Computed values

Within r²SCAN+rVV10, SrCaBi (space group P4/nmm, No. 129) is found to have an Im ε_inter at ħω = 0.5 eV of 0.57, an Im ε_inter at ħω = 0.75 eV of 2.8, an Im ε_inter at ħω = 1 eV of 7.0, an Im ε_inter at ħω = 1.25 eV of 6.6, an Im ε_inter at ħω = 1.5 eV of 5.5 and an Im ε_inter at ħω = 2 eV of 7.1.
Within r2SCAN meta-GGA, Ti3NiO (space group Cmcm, No. 63) is found to have an Im ε_inter at ħω = 0.5 eV of 56, an Im ε_inter at ħω = 0.75 eV of 42, an Im ε_inter at ħω = 1 eV of 30, an Im ε_inter at ħω = 1.25 eV of 34, an Im ε_inter at ħω = 1.5 eV of 30 and an Im ε_inter at ħω = 2 eV of 21.
ordered Mg1.5Zn3.5Pd (space group R-3m, No. 166) was studied in r2SCAN meta-GGA, where its Im ε_inter at ħω = 3 eV equals 11 and its Im ε_inter at ħω = 5 eV equals 3.3.
SrCaAgSi3 (space group Fmmm) was studied in r2SCAN meta-GGA, where its Im ε_inter at ħω = 3 eV equals 14 and its Im ε_inter at ħω = 5 eV equals 7.6.
Within r²SCAN+rVV10, Cu2Sb2S5 (space group C2/m, No. 12) is found to have an Im ε_inter at ħω = 3 eV of 10 and an Im ε_inter at ħω = 5 eV of 7.4.
Within r2SCAN meta-GGA, Au2Zn (space group Immm) is found to have an Im ε_inter at ħω = 0.5 eV of 18, an Im ε_inter at ħω = 0.75 eV of 19, an Im ε_inter at ħω = 1 eV of 31, an Im ε_inter at ħω = 1.25 eV of 21, an Im ε_inter at ħω = 1.5 eV of 12 and an Im ε_inter at ħω = 2 eV of 7.4.
Hf2CuSi4 (space group Cmcm, No. 63) was studied in r2SCAN meta-GGA, where its Im ε_inter at ħω = 3 eV equals 18 and its Im ε_inter at ħω = 5 eV equals 14.
Within r2SCAN meta-GGA, Ca2Au2In (space group Immm, No. 71) is found to have an Im ε_inter at ħω = 3 eV of 4.4 and an Im ε_inter at ħω = 5 eV of 5.4.
Within r2SCAN meta-GGA, LaAl2Ge2 (space group I4/mmm, No. 139) is found to have an Im ε_inter at ħω = 3 eV of 18 and an Im ε_inter at ħω = 5 eV of 8.7.
Within r2SCAN meta-GGA, ScNi8P2 (space group C2/m, No. 12) is found to have an Im ε_inter at ħω = 0.5 eV of 104, an Im ε_inter at ħω = 0.75 eV of 62, an Im ε_inter at ħω = 1 eV of 45, an Im ε_inter at ħω = 1.25 eV of 34, an Im ε_inter at ħω = 1.5 eV of 25 and an Im ε_inter at ħω = 2 eV of 19.
PaCo2Ir (space group P4/mmm, No. 123) was studied in r2SCAN meta-GGA, where its Im ε_inter at ħω = 0.5 eV equals 10, its Im ε_inter at ħω = 0.75 eV equals 19, its Im ε_inter at ħω = 1 eV equals 19, its Im ε_inter at ħω = 1.25 eV equals 17, its Im ε_inter at ħω = 1.5 eV equals 20 and its Im ε_inter at ħω = 2 eV equals 22.
Within r2SCAN meta-GGA, Mg2Ni3Sn (space group R-3m, No. 166) is found to have an Im ε_inter at ħω = 3 eV of 9.1 and an Im ε_inter at ħω = 5 eV of 7.2.
Within r2SCAN meta-GGA, Sr2AuGa7 (space group P4mm) is found to have an Im ε_inter at ħω = 3 eV of 17 and an Im ε_inter at ħω = 5 eV of 5.5.
Ti2TaIr (space group P42/mmc, No. 131) was studied in r2SCAN meta-GGA, where its Im ε_inter at ħω = 0.5 eV equals 70, its Im ε_inter at ħω = 0.75 eV equals 58, its Im ε_inter at ħω = 1 eV equals 38, its Im ε_inter at ħω = 1.25 eV equals 36, its Im ε_inter at ħω = 1.5 eV equals 41 and its Im ε_inter at ħω = 2 eV equals 35.
Within r2SCAN meta-GGA, Hf2AlC (space group R-3m, No. 166) is found to have an Im ε_inter at ħω = 0.5 eV of 22, an Im ε_inter at ħω = 0.75 eV of 26, an Im ε_inter at ħω = 1 eV of 24, an Im ε_inter at ħω = 1.25 eV of 19, an Im ε_inter at ħω = 1.5 eV of 16 and an Im ε_inter at ħω = 2 eV of 19.
Within r2SCAN meta-GGA, Fe3RhO (space group Pm-3m, No. 221) is found to have an Im ε_inter at ħω = 0.5 eV of 62, an Im ε_inter at ħω = 0.75 eV of 41, an Im ε_inter at ħω = 1 eV of 36, an Im ε_inter at ħω = 1.25 eV of 32, an Im ε_inter at ħω = 1.5 eV of 25 and an Im ε_inter at ħω = 2 eV of 22.